With DFT-PBEsol, we obtain for CuAg<sub>7</sub> (Fmmm) a ΔE<sub>f</sub> of 0.04 eV/atom.
Calculations on PbHgEu (P6<sub>3</sub>mc) with HISS yield a net magnetic moment μ of 2.34 μ_B/atom.